Calculated properties

## ScAlO3 (R-3c)
HSE06 results
calculated energy gap: 5.74 eV